crystal; space group; system; theory; remark; binding energy E_b of the defect pair (negative for attraction) [eV]
Cd₉SnSe₈; Cm; pair in the close arrangement; CHGNet 0.3.0 (machine-learned potential); -; -0.529
Ta5MoMn2Ga4C4; P3m1; middle pair; PET-OMat-S (machine-learned potential); -; 0.081
Ba₇ZrCa₄Au₄; Imm2; widely separated impurity pair; r2SCAN+SOC; doubtful: it includes the strain energy of another functional's geometry; -0.086
Hf₇Nb₁₂Mo₂W₇C₂₁; R3; widely separated impurity pair; PET-OMAD-S (machine-learned potential); doubtful: the cells may differ in a second way, such as a distortion that only some of them made, so their differences needn't come from the stated change; 0.975
Sr₉YAg₄Zn₂; P1; pair in the close arrangement; r²SCAN; doubtful: the reference from which the result counts may be unsound; -0.271
Fe₅AgGe₂; P-4m2; intermediate pair; CHGNet 0.3.0 (machine-learned potential); -; -0.204
Zr₄IrPt₇Ag₄; C2; widely separated impurity pair; r²SCAN; doubtful; 0.037
Cd₃Zn₆Se₃AsTe₅; Cm; intermediate pair; HSE; doubtful: it includes the strain energy of another functional's geometry; -0.094
La₆Pd₁₂PtZn₄; Amm2; pair in the close arrangement; HSE; doubtful: it includes the strain energy of another functional's geometry; 0.542
Ti₁₁SbAl₄C₈; P-6m2; intermediate pair; r2SCAN+SOC; doubtful: it includes the strain energy of another functional's geometry; 0.234
Tl₅HgNb₂S₈; I-4m2; widely separated impurity pair; r2SCANh; doubtful: it includes the strain energy of another functional's geometry; -0.681
Mg₉Zr₃Zn₂Cu₂₂; P31m; widely separated impurity pair; PET-MAD-S 1.6 (machine-learned potential); -; -0.004